Calculated properties

Ru (No. 194), Ar bound to a monovacancy, 1 bar Ar, equilibrium vacancies, compound phases excluded by RPBE on rescaled r2SCAN geometries (remark: not checked against measurements) => log₁₀ c_eq (dissolved Ar atoms per host atom, T = 100 °C) -127.0, log₁₀ c_eq (dissolved Ar atoms per host atom, T = 400 °C) -73.1, log₁₀ c_eq (dissolved Ar atoms per host atom, T = 800 °C) -48.1
Ta (No. 229), Ar bound to a monovacancy, 1 bar Ar, equilibrium vacancies, compound phases excluded by r2SCAN+rVV10 on rescaled r2SCAN geometries (remark: not checked against measurements) => log₁₀ c_eq (dissolved Ar atoms per host atom, T = 100 °C) -102.6, log₁₀ c_eq (dissolved Ar atoms per host atom, T = 400 °C) -59.3, log₁₀ c_eq (dissolved Ar atoms per host atom, T = 800 °C) -39.2